Calculations on MgZnCdSe₃ (space group No. 1) with SOGGA yield a directionally averaged hole effective mass (harmonic mean) of 0.290 m_e.
With GGA-PBEsol, we obtain for Zn₄SeTe₃ (space group No. 160) an average volume per atom of 26.5 A^3/atom.
With GGA-PBEsol, we obtain for CuZn₂AlTe₄ (space group No. 121) a formation energy from the elements of -0.35 eV per atom.
Calculations on NiCu₃Al₄ (space group No. 123) with MACE-MPA-0 (machine-learned potential) (remark: doubtful: it relaxed to a cell whose proportions differ from the given one's by over 8%) yield a K0 of 121 GPa.
Calculations on ZrAg₂In (space group No. 10) with GGA-PBEsol (remark: without LO-TO splitting) yield an ω_max(Γ) of 182 cm-1.
With SCAN+rVV10, we obtain for CdPbAs₂ (space group No. 122) a formation energy from the elements of 0.01 eV per atom.
With PET-OMAD-S (machine-learned potential), we obtain for Ca₂AgAu (space group No. 38) a G_VRH of 20.74 GPa, a Young's modulus E in the Hill approximation of 53.69 GPa, a Hill-averaged Poisson ratio of 0.294, a polycrystalline P-wave velocity of 3.333 km s⁻¹, a transverse sound velocity vt of the polycrystalline aggregate of 1.800 km s⁻¹ and an elastic-constant Debye temperature TD of 204.7 K.
Calculations on Al3GaSiO8 (space group Cm) with GGA-PBEsol yield a G_VRH of 99.26 GPa, a Young's modulus E in the Hill approximation of 253.0 GPa, a maximum zone-centre vibrational frequency of the computational cell of 909.1 cm-1, a ΔE_mix vs. C2/m Al₄SiO₈ and C2/m Ga₄SiO₈ of 11.90 meV atom⁻¹, a Hill-averaged Poisson ratio of 0.275 and a polycrystalline P-wave velocity of 8.968 km s⁻¹.
Calculations on SiGeS₂Se₂ (space group No. 74) with HSE06+D3(BJ) yield a directionally averaged hole effective mass (harmonic mean) of 0.879 m_e, a G_VRH of 11.26 GPa, a Young's modulus E in the Hill approximation of 28.77 GPa, a maximum zone-centre vibrational frequency of the computational cell of 560.9 cm-1, a ΔE_mix vs. Cmmm SiSSe and Cmmm GeSSe of 0.599 meV atom⁻¹ and a Hill-averaged Poisson ratio of 0.278.
With PET-OMat-S (machine-learned potential), we obtain for Ta₄Rh₃Au₅ (space group No. 8) a G_VRH of 49.14 GPa, a Young's modulus E in the Hill approximation of 135.8 GPa, a maximum zone-centre vibrational frequency of the computational cell of 185.2 cm-1, a ΔE_mix vs. Cmcm TaRh₂ and Cmcm TaAu₂ of 23.16 meV atom⁻¹, a Hill-averaged Poisson ratio of 0.382 and a polycrystalline P-wave velocity of 3.930 km s⁻¹.
With HSE06+D3(BJ), we obtain for ZrPt2S5Se (space group P3m1) (remark: doubtful: the gap is so narrow that the bands may be crossed or inverted) a calculated energy gap of 0.09 eV.
Calculations on Cd₅ZnS₄Te₂ (space group No. 156) with vdW-DF3-opt1 yield a formation energy from the elements of -0.55 eV per atom.
With LAK, we obtain for CsPbO₆I (space group No. 149) a calculated energy gap of 1.97 eV.
With mBEEF, we obtain for LiSnP (space group No. 166) a formation energy from the elements of -0.39 eV per atom.
With MACE-MPA-0 (machine-learned potential), we obtain for In4AuSb4As (space group Imm2) a G_VRH of 16.15 GPa, a Young's modulus E in the Hill approximation of 43.15 GPa, a maximum zone-centre vibrational frequency of the computational cell of 186.1 cm-1, a ΔE_mix vs. Imm2 In₄AuSb₅ and Imm2 In₄AuAs₅ of 19.86 meV atom⁻¹, a Hill-averaged Poisson ratio of 0.336 and a polycrystalline P-wave velocity of 3.288 km s⁻¹.
Calculations on HfCu (space group No. 129) with GGA-PBEsol yield a formation energy from the elements of -0.16 eV per atom.